Simulation summary

the Si-Si cleavage reaction between F⁻(aq) and the Si(SiH<sub>3</sub>)F<sub>2</sub>-SiH<sub>3</sub> cluster model of silicon (1 further explicit water, etchant at 1 mol/L, associative path) was studied in DLPNO-CCSD(T)/CBS//B3LYP-D4 plus ωB97M-V/SMD solvation (remark: this method missed its lab check; no saddle was found, so a constrained structure stands in for it; with so few waters the separated reactants lie too high, so the etchant seems too reactive), where its Gibbs energy of the third transition state relative to the separated reactants (Si-O forms and H transfer, 25 °C) equals 10.8 kJ/mol.
Within LC-ωPBE-D3(BJ)/SMD//B3LYP-D4, the aqueous cleavage of the Si-N bond of Si(OH)3-NHSiH3 (a cluster model of silicon nitride) by F⁻ (2 further explicit waters, etchant at 1 mol/L, associative path) (remark: this method missed its lab check; in ωB97M-V/SMD it lies below a neighboring minimum, so is no barrier from that side) is found to have a Gibbs energy of the third transition state relative to the separated reactants (H transfer, 25 °C) of 53.2 kJ/mol and a Gibbs energy of the fourth transition state relative to the separated reactants (Si-N breaks, 25 °C) of 43.4 kJ/mol.
H<sub>3</sub>O⁺-assisted hydrolysis of Si(OH)F<sub>2</sub>–OSi(OH)<sub>3</sub> (a cluster mimicking SiO<sub>2</sub>) at the Si–O bond in water (3 further explicit waters, etchant at 1 mol/L, associative path) was studied in ωB97M-V/C-PCM//B3LYP-D4 (remark: this method missed its lab check; in ωB97M-V/SMD it lies below a neighboring minimum, so is no barrier from that side; probably too high, as the hydronium must stay beside the bond), where its Gibbs energy of the third transition state relative to the separated reactants (H transfer, 25 °C) equals 78.6 kJ/mol.
Within LC-ωPBE-D3(BJ)/SMD//B3LYP-D4, water attack facilitated by NH<sub>3</sub>(aq) on the SiN_x model cluster Si(NH<sub>2</sub>)(OH)<sub>2</sub>-N(SiH<sub>3</sub>)<sub>2</sub> with rupture of the Si–N bond (3 further explicit waters, etchant at 1 mol/L, associative path) (remark: this method missed its lab check; in ωB97M-V/SMD it lies below a neighboring minimum, so is no barrier from that side) is found to have a Gibbs energy of the third transition state relative to the separated reactants (H transfer, 25 °C) of 52.3 kJ/mol and a Gibbs energy of the fourth transition state relative to the separated reactants (Si-N breaks and H transfer, 25 °C) of 54.0 kJ/mol.
Within PBE0-D3(BJ)/SMD//B3LYP-D4, H<sub>3</sub>O⁺-assisted hydrolysis of Si(OSiH<sub>3</sub>)F<sub>2</sub>–OSiH<sub>3</sub> (a cluster mimicking SiO<sub>2</sub>) at the Si–O bond in water (2 further explicit waters, etchant at 1 mol/L, associative path) (remark: this method missed its lab check; probably too high, as the hydronium must stay beside the bond) is found to have a Gibbs energy of the third transition state relative to the separated reactants (Si-O breaks and H transfer, 25 °C) of 88.2 kJ/mol and a Gibbs energy of the product complex relative to the separated reactants (25 °C) of 48.5 kJ/mol.
the reaction in which H<sub>2</sub>O<sub>2</sub> in water oxidizes the indium–arsenic bond of the InAs model cluster In(OH)<sub>2</sub>(H<sub>2</sub>O)-AsH<sub>2</sub> (4 further explicit waters, etchant at 1 mol/L, multistep oxidation) was studied in r2SCAN-D4/SMD//B3LYP-D4 (remark: this method missed its lab check; the vibrations don't confirm a saddle; includes the metal's uptake of water; the metal may hold too few waters), where its Gibbs energy of the third transition state relative to the separated reactants (In-As breaks, 25 °C) equals -273.2 kJ/mol.
the aqueous cleavage of the Si-Si bond of SiF-Si at a corner of a ten-atom cage cut from silicon and capped with H, as on a (111) face (a cluster model of silicon) by acid hydrolysis with H3O⁺ (3 further explicit waters, etchant at 1 mol/L, associative path) was studied in PBE0-D3(BJ)/SMD//B3LYP-D4 (remark: this method missed its lab check; in ωB97M-V/SMD it lies below a neighboring minimum, so is no barrier from that side; probably too high, as the hydronium must stay beside the bond), where its Gibbs energy of the third transition state relative to the separated reactants (2 H transfers, 25 °C) equals 157.0 kJ/mol.
the aqueous cleavage of the Ga-As bond of Ga(OH)2(H2O)-AsH2 (a cluster model of GaAs) by HCl (3 further explicit waters, etchant at 1 mol/L, its parts already together, a path on which the metal first binds the new group) was studied in PBE0-D3(BJ)/SMD//B3LYP-D4 (remark: this method missed its lab check; in ωB97M-V/SMD it lies below a neighboring minimum, so is no barrier from that side; includes the metal's uptake of water; the metal may hold too few waters), where its Gibbs energy of the third transition state relative to the separated reactants (Ga-As breaks, 25 °C) equals -13.3 kJ/mol.
Hf-O bond breaking by HF(aq) in HfO<sub>2</sub> modeled as a Hf(OH)<sub>3</sub>-OHf(OH)<sub>3</sub> cluster (no further explicit waters, etchant at 1 mol/L, a path on which the metal first binds the new group) was studied in r2SCAN-D4/SMD//B3LYP-D4 (remark: this method missed its lab check; in ωB97M-V/SMD it lies below a neighboring minimum, so is no barrier from that side; includes the metal's uptake of water; the metal may hold too few waters; forms with a further bridge, which can be much lower, were left out), where its Gibbs energy of the third transition state relative to the separated reactants (Hf-O breaks, 25 °C) equals -28.0 kJ/mol.
the aqueous cleavage of the Si-H bond of SiH<sub>3</sub>-H by OH⁻ with N(CH<sub>3</sub>)<sub>4</sub>⁺ (3 further explicit waters, etchant at 1 mol/L, its parts already together, associative path) was studied in LC-ωPBE-D3(BJ)/SMD//B3LYP-D4 (remark: this method missed its lab check; in ωB97M-V/SMD it lies below a neighboring minimum, so is no barrier from that side), where its Gibbs energy of the third transition state relative to the separated reactants (H transfer, 25 °C) equals 36.1 kJ/mol.
the aqueous cleavage of the In-O bond of InF2(H2O)-OIn(OH)2(H2O) (a cluster model of In2O3) by H2O2 (keeping its O-O bond) (3 further explicit waters, etchant at 1 mol/L, a path on which the metal first binds the new group) was studied in ωB97M-V/C-PCM//B3LYP-D4 (remark: this method missed its lab check; a structure keeps a stray imaginary mode; includes the metal's uptake of water; the metal may hold too few waters; forms with a further bridge, which can be much lower, were left out), where its Gibbs energy of the third transition state relative to the separated reactants (In-O breaks, 25 °C) equals -54.0 kJ/mol.
Si-Si oxidation in the Si(SiH<sub>3</sub>)F<sub>2</sub>-SiH<sub>3</sub> silicon cluster model by H<sub>2</sub>O<sub>2</sub>(aq) (1 further explicit water, etchant at 1 mol/L, multistep oxidation) was studied in LC-ωPBE-D3(BJ)/SMD//B3LYP-D4 (remark: this method missed its lab check; a structure keeps a stray imaginary mode), where its Gibbs energy of the third transition state relative to the separated reactants (Si-O forms, Si-Si breaks, O-O breaks and H transfer, 25 °C) equals 87.2 kJ/mol.
Within LC-ωPBE-D3(BJ)/SMD//B3LYP-D4, the Ti-O bond-breaking reaction in aqueous etching of Ti silicate by the F⁻ ion (cluster model Ti(OSiH<sub>3</sub>)<sub>2</sub>(OH)-OSiH<sub>3</sub>) (3 further explicit waters, etchant at 1 mol/L, a path on which the metal first binds the new group) (remark: this method missed its lab check; the vibrations don't confirm a saddle; includes the metal's uptake of water; the metal may hold too few waters; forms with a further bridge, which can be much lower, were left out) is found to have a Gibbs energy of the third transition state relative to the separated reactants (Ti-O breaks, 25 °C) of 24.8 kJ/mol.
Within PBE0-D3(BJ)/SMD//B3LYP-D4, aqueous Si-Si hydrolysis in SiGe modeled as the SiF<sub>3</sub>-Si(GeH<sub>3</sub>)<sub>3</sub> cluster (3 further explicit waters, in pure water, associative path) (remark: this method missed its lab check; in ωB97M-V/SMD it lies below a neighboring minimum, so is no barrier from that side) is found to have a Gibbs energy of the third transition state relative to the separated reactants (2 H transfers, 25 °C) of 58.9 kJ/mol.
Ge–Si bond cleavage in GeH<sub>3</sub>-SiH<sub>3</sub> (a cluster model of SiGe) by aqueous F⁻ in the presence of NH<sub>4</sub>⁺ (3 further explicit waters, etchant at 1 mol/L, its parts already together, direct path with no adduct) was studied in PBE0-D3(BJ)/SMD//B3LYP-D4 (remark: this method missed its lab check; in ωB97M-V/SMD it lies below a neighboring minimum, so is no barrier from that side), where its Gibbs energy of the third transition state relative to the separated reactants (H transfer, 25 °C) equals 157.0 kJ/mol.
Within ωB97M-V/C-PCM//B3LYP-D4, the aqueous cleavage of the B-N bond of B(OH)<sub>2</sub>-NHBH<sub>2</sub> (a cluster model of boron nitride) by water (3 further explicit waters, in pure water, associative path) (remark: this method missed its lab check; in ωB97M-V/SMD it lies below a neighboring minimum, so is no barrier from that side) is found to have a Gibbs energy of the third transition state relative to the separated reactants (B-N breaks, 25 °C) of 69.8 kJ/mol.